Computed values

dimerized Si(100) slab (2×1 reconstruction, one terminal H per dimer atom), band of the symmetric Si-Cl stretch of Cl bonded to Si (mixed with the motion of the slab's own bonds; Si-Si stretch of Si bonded to three Cl and Si; one mode per cell) at the reacting site after the step Si-H* + SiCl4 → Si-SiCl3* + HCl, 1.2 nm² surface cell by rev-vdW-DF2 (remark: the product may have lower forms; less sure, as it couples to atoms that were held) -> harm. freq. 375 1/cm
hydroxylated m-HfO₂(-111) with 2.3 terminal and 2.3 bridging OH groups per nm², band of the antisymmetric C-F stretch of CF bonded to C and two F (mixed with the skeletal bend at C bonded to C and three F; the lower in wavenumber of 2 such; one mode per cell) at the reacting site after the step OH* + CF3COOH → O2CCF3* + H2O, 1.3 nm² surface cell by PBEsol (remark: such values missed their lab check in r2SCAN+rVV10; the product may have lower forms) -> harm. freq. 1111 1/cm
4H-SiC in P6₃mc, complex formed by a Be-for-Si substitution and O at an interstitial site (Be_Si–Oᵢ), 4H polytype, charge -2, Cs symmetry, local vibrational mode: the 3rd highest of 5, mostly of atoms other than the defect's O and Be, in a phonon gap by PBEsol at r²SCAN's lattice (remark: its lab check passed, but had no case like this) -> harm. freq. 686 1/cm
a-Si₃N₄ surface model with NH₂ and NH terminations (areal densities of 4.3 and 4.3 nm⁻², respectively), band of the wag of NH2 bonded to Si (one mode per cell), 1.2 nm² surface cell by r²SCAN+rVV10 (remark: such values missed their lab check in r2SCAN+rVV10; one small patch, and a learned potential made the glass; less sure, as it couples to atoms that were held) -> harm. freq. 672 1/cm
InGaZnO4 in P2/m, Sn on In's site next to interstitial O, Ga and Zn ordered in rows, charge +1, C1 symmetry, local vibrational mode: the only one, mainly a stretch of O-O by PBEsol at r²SCAN's lattice (remark: its lab check passed, but had no case like this; the structure may be metastable in r2SCAN) -> harm. freq. 980 1/cm
hydroxyl-terminated α-Al₂O₃(0001) (15.3 μ-OH/nm²), band of the antisymmetric Si-C stretch of CH3 bonded to Si (mixed with the rock of CH3 bonded to Si; 2 modes per cell) at the reacting site after the step O-H* + SiMe3Cl → O-SiMe3* + HCl, 1.4 nm² surface cell by PBEsol (remark: such values missed their lab check in r2SCAN+rVV10; the product may have lower forms) -> intensity-weighted band centre (harmonic) 652 1/cm
alpha-cristobalite SiO₂ (101) surface carrying 4.9 × 10¹⁴ single silanols/cm², band of the O-H stretch of weakly hydrogen-bonded OH bonded to Si (2 modes per cell) at the reacting site before the step O-H* + SiMe2(NMe2)2 → O-SiMe2(NMe2)* + HNMe2, 1.6 nm² surface cell by rev-vdW-DF2 (remark: such values missed their lab check in r2SCAN+rVV10) -> intensity-weighted band centre (harmonic) 3539 1/cm
baddeleyite (ZrO₂), complex formed by a Hf-for-Zr substitution and H at an interstitial site (Hf_Zr–Hᵢ), charge -1, C1 symmetry, local vibrational mode: the 2nd highest of 3 by RPBE at r²SCAN's lattice -> harm. freq. 1327 1/cm
cubic GaAs, H at an interstitial site (Hᵢ), charge -1, C3v symmetry, local vibrational mode: the 2nd highest of 2, a bend or wag of H across its bond to Ga, 2-fold degenerate by r2SCAN -> harm. freq. 757 1/cm, vibrational wavenumber in the harmonic approximation using a cell with 64 sites and a single k point 757 1/cm, wavenumber ν̃ in the harmonic approximation for ²H on the defect's H site 539 1/cm
adsorbate-free Ru(0001), band of the C-H stretch of CH3 bonded to Ru and Si (the 3rd highest in wavenumber of 3 such; one mode per cell) at the reacting site before the step Cl* + SiMe3* → SiMe3Cl (earlier: SiMe3Cl dissociates at its bond to Cl), 1.0 nm² surface cell by PBEsol (remark: such values missed their lab check in r2SCAN+rVV10) -> harm. freq. 2358 1/cm
gaseous CuF(OH), name: fluoro(hydroxo)copper by ωB97X-D3(BJ) -> harmonic vibrational wavenumber (mode 1 of 6, in increasing order) 59 1/cm, harmonic vibrational wavenumber (mode 2 of 6, in increasing order) 188 1/cm, harmonic vibrational wavenumber (mode 3 of 6, in increasing order) 605 1/cm, harmonic vibrational wavenumber (mode 4 of 6, in increasing order) 703 1/cm, harmonic vibrational wavenumber (mode 5 of 6, in increasing order) 778 1/cm, harmonic vibrational wavenumber (mode 6 of 6, in increasing order) 3866 1/cm
gaseous BHCl⁺, singlet, cation of: chlorohydridoboron by ωB97X-D3(BJ) -> harmonic vibrational wavenumber (mode 1 of 4, in increasing order) 724 1/cm, harmonic vibrational wavenumber (mode 2 of 4, in increasing order) 724 1/cm, harmonic vibrational wavenumber (mode 3 of 4, in increasing order) 1149 1/cm, harmonic vibrational wavenumber (mode 4 of 4, in increasing order) 2862 1/cm
wurtzite GaN in P63mc, Be on Ga's site next to O on N's site, charge 0, C3v symmetry, local vibrational mode: the highest of 4, 2-fold degenerate by HSE06 at r²SCAN's lattice (remark: may lie within the host's longitudinal optical band) -> harm. freq. 766 1/cm
Ge(111):H, gain peak (mostly the symmetric As-H stretch of AsH2 bonded to Ge) in the infrared difference spectrum (after less before, reacting groups only, field normal to the surface, 20 cm-1 line width) of the step AsH3(g) + H* → AsH2* + H2(g) (at a surface Ge atom), 1.2 nm² surface cell by r²SCAN+rVV10 (remark: the product may have lower forms) -> harm. freq. 2148 1/cm